{"formula": "gaseous W(CO)(NO)", "case": "name: carbonyl(nitrosyl)tungsten", "xc": "G0W0@ωB97X-D3(BJ)//ωB97X-D3(BJ)", "remark": "not checked against measurements", "ionization energy of occupied level 7, counted from the highest, degenerate levels grouped [eV]": 14.5, "ionization energy of occupied level 8, counted from the highest, degenerate levels grouped [eV]": 14.9, "ionization energy of occupied level 9, counted from the highest, degenerate levels grouped [eV]": 15.0, "ionization energy of occupied level 10, counted from the highest, degenerate levels grouped [eV]": 15.3, "ionization energy of occupied level 11, counted from the highest, degenerate levels grouped [eV]": 15.4, "ionization energy of occupied level 12, counted from the highest, degenerate levels grouped [eV]": 16.2}
{"formula": "a free-standing (-111) film of 6 cation layers cut from monoclinic (P21/c) ZrO2", "case": "bare, doped with 1 Ca for Zr and 1 O vacancy per 44 Å² cell, dopants in the middle layers", "xc": "PBEsol on r²SCAN+rVV10 geometries", "remark": "not checked against measurements", "E_sol per Ca (rocksalt CaO → monoclinic ZrO₂) [eV per Ca]": 1.348, "absolute change in vacuum-level offset upon doping [eV]": 0.07}